Calculated properties

crystal; symmetry; case; functional; remark; result
(101) Y3Pt2Ni surface; No. 123; slab thickness = 13.0 Å; r2SCAN+rVV10; -; DOS within ~0.2 eV of E_F 0.666 states/eV per atom
(11-20) In5As2Sb3 surface; No. 166; slab thickness = 8.2 Å; LDA; doubtful; DOS within ~0.2 eV of E_F 0.427 states/eV per atom
(10-10) LuPtSn surface; No. 189; slab thickness = 6.4 Å; PBEsol; -; DOS within ~0.2 eV of E_F 0.661 states/eV per atom
(11-20) Ti2CAs surface; No. 166; slab thickness = 9.5 Å; BEEF-vdW; -; DOS within ~0.2 eV of E_F 0.524 states/eV per atom
(010) NiIn2 surface; No. 70; slab thickness = 4.7 Å; LDA; -; DOS within ~0.2 eV of E_F 0.730 states/eV per atom
(11-20) Ba2Rh2Zn surface; No. 166; slab thickness = 4.4 Å; PBEsol; -; DOS within ~0.2 eV of E_F 0.531 states/eV per atom
(11-20) AuSn2Bi surface; No. 166; slab thickness = 4.2 Å; r²SCAN; doubtful; DOS within ~0.2 eV of E_F 0.405 states/eV per atom
(110) CoPt surface; No. 129; slab thickness = 7.6 Å; HSE12s; doubtful: the cells may be in different spin or electronic states, so their differences needn't come from the stated change; "DOS within ~0.2 eV of E_F 0.342 states/eV per atom; near-E_F spin polarization -11.53 %; largest on-site spin moment 2.483 Bohr magnetons"
Ca2Ni2Ge; -; (100) surface slab, thickness t ≈ 9 Å (ordered-cell indices); PBEsol; doubtful; DOS within ~0.2 eV of E_F 0.622 states/eV per atom
kullerudite (NiSe2); -; (100) slab, slab thickness = 12.1 Å; HSE06; -; DOS within ~0.2 eV of E_F 0.513 states/eV per atom
(10-11) PtPd3Cu3 surface; No. 148; slab thickness = 11.0 Å; PBEsol; -; DOS within ~0.2 eV of E_F 1.044 states/eV per atom
(100) TiCo3 surface; No. 139; slab thickness = 3.6 Å; PBEsol; -; "DOS within ~0.2 eV of E_F 1.584 states/eV per atom; near-E_F spin polarization -46.88 %; largest on-site spin moment 1.185 Bohr magnetons"
(111) La2NiGa6 surface; No. 225; slab thickness = 5.1 Å; r²SCAN; -; DOS within ~0.2 eV of E_F 0.653 states/eV per atom
(110) PtNiSb4 surface; No. 10; slab thickness = 9.5 Å; HSE06; -; DOS within ~0.2 eV of E_F 0.220 states/eV per atom
TaVMo; -; (100) film, about 8 Å thick (on the ordered crystal's own axes), with Nb for the outermost V; r²SCAN; -; DOS within ~0.2 eV of E_F 0.815 states/eV per atom
CaIrGaSn; No. 36; -; HSEsol+SOC; -; DOS within ~0.2 eV of E_F 0.376 states/eV per atom
(100) Ti6IrCo surface; No. 139; slab thickness = 8.5 Å; r²SCAN; doubtful; "DOS within ~0.2 eV of E_F 0.867 states/eV per atom; near-E_F spin polarization 11.34 %; largest on-site spin moment 1.464 Bohr magnetons"
Co4PtNi3; R3m; (11-20) surface, 5.1 Å film; PBEsol; -; "DOS within ~0.2 eV of E_F 1.346 states/eV per atom; near-E_F spin polarization -72.97 %; largest on-site spin moment 1.951 Bohr magnetons"
UAs; Pm-3m; (110) surface, 9.8 Å film; PBEsol; -; "DOS within ~0.2 eV of E_F 2.506 states/eV per atom; near-E_F spin polarization 83.46 %"
Ba3Mg4La; P4/mmm; (110) surface, 8.8 Å film; r²SCAN; -; DOS within ~0.2 eV of E_F 1.230 states/eV per atom
(110) SrLaAgIn surface; No. 216; slab thickness = 11.0 Å; PBEsol; -; DOS within ~0.2 eV of E_F 0.743 states/eV per atom
BaPd2SnSb; No. 129; -; r2SCAN+SOC; doubtful; DOS within ~0.2 eV of E_F 0.469 states/eV per atom
(10-10) BaIrRh2In4 surface; No. 166; slab thickness = 6.5 Å; r2SCAN+SOC; -; DOS within ~0.2 eV of E_F 0.657 states/eV per atom
(110) MgSc3Fe2 surface; No. 123; slab thickness = 11.0 Å; r²SCAN; -; "DOS within ~0.2 eV of E_F 0.826 states/eV per atom; near-E_F spin polarization -5.06 %; largest on-site spin moment 2.779 Bohr magnetons"
SrNi5P2; No. 71; -; PBEsol; -; DOS within ~0.2 eV of E_F 0.699 states/eV per atom
Ti8Ir2Ga; C2/m; (001) surface, 11.9 Å film; PBEsol; -; DOS within ~0.2 eV of E_F 1.086 states/eV per atom
Mg3YCu3; -; (0001) film, about 9 Å thick (on the ordered crystal's own axes); LDA; -; DOS within ~0.2 eV of E_F 0.574 states/eV per atom
MnRhCoSi; F-43m; (110) surface, 6.1 Å film; r²SCAN; -; "DOS within ~0.2 eV of E_F 0.487 states/eV per atom; near-E_F spin polarization 15.59 %; largest on-site spin moment 3.948 Bohr magnetons"
TiMnIrZn; F-43m; (110) surface, 8.5 Å film; mBEEF; doubtful; "DOS within ~0.2 eV of E_F 0.473 states/eV per atom; near-E_F spin polarization 11.95 %; largest on-site spin moment 4.065 Bohr magnetons"
V2IrC; R3m; (11-20) surface, 8.5 Å film; EV93; -; DOS within ~0.2 eV of E_F 0.844 states/eV per atom
(110) BaInP surface; No. 129; slab thickness = 9.6 Å; GAM; -; DOS within ~0.2 eV of E_F 0.272 states/eV per atom
(100) TiCoSn surface; No. 62; slab thickness = 12.4 Å; r²SCAN; -; DOS within ~0.2 eV of E_F 0.572 states/eV per atom